DFT results

Task: estimate the r2SCAN+rVV10//rev-vdW-DF2 result for the splitting of surface-bound CH3CH2I into surface-bound CH2CH2I and H on the ruthenium (0001) surface already carrying 1.9 cyclopentadienyl ligands per square nanometer (A = 1.59 nm²) (remark: the same calculation in rev-vdW-DF2 missed its lab check on clean surfaces' barriers; the saddle is mainly another motion than the bond's breaking; a reactant or product has no intact minimum; the clean surface's cell may differ in width; the clean surface's value is doubtful; further bonds break past the saddle).
Answer: transition-state destabilisation relative to the clean surface, both energies referenced to the gas (positive = less stable) 0.22 eV

Task: estimate the r2SCAN on r2SCAN+rVV10 geometries result for a Zr atom (bonded to 3 N, H and 2 C, and to W of the surface) of intact adsorbed ZrCp(NMe2)3 on bare W(110) (coverage 0.88 per nm²) (remark: partly dissociated, with a bond stretched by over 18%).
Answer: ground-state QTAIM charge of Zr 2.13 e, QTAIM charge of Zr in the presence of the core hole, including the hole's charge 1.81 e and gain in QTAIM electron population of the adsorbate due to the core hole (exaggerates the charge transfer) 1.09

Task: estimate the r2SCAN result for a regular Si–Si bond with a single additional N atom, near the SiO2/Si-strained Si0.75Ge0.25(001) interface (1.6 Å from interface 1 on the Si0.75Ge0.25 side) (remark: one site in one model; its rebonding leaves an atom further out short of a bond; not checked against measurements).
Answer: N binding energy at fixed charge state q = 0 (free-atom reference, positive = bound) 5.98 eV and energy cost of removing the bound N as a free atom with E_F at the conduction band edge of Si0.75Ge0.25 6.29 eV

Q: What does HSE06-D3(BJ)//r2SCAN+rVV10 give for the reaction La-O-H* + ZrCl4 → La-O-ZrCl3* + HCl (next cycle's ligand exchange; following O-H* + LaCp3 → O-La(C5H5)2* + CpH and then O-La(C5H5)2* + H2O → O-La(C5H5)(OH)* + CpH and then O-La(C5H5)(OH)* + H2O → O-La(OH)2* + CpH; the grafted La is bonded to two O and two OH of the surface) on α-cristobalite SiO2(101) with 4.9 single silanols per nm² (1.63 nm² cell) (remark: r2SCAN+rVV10 missed its lab check on barriers; a lower path may exist; the starting surface has a lower form)?
A: The forward barrier from the adsorbed state is 1.18 eV, the ΔE_TS (vs. separated reactants) is -1.16 eV, the reverse reaction barrier, measured from an intermediate is 0.30 eV and the effective activation barrier E_eff (maximum height of any state above any preceding state, desorption included) is 1.40 eV.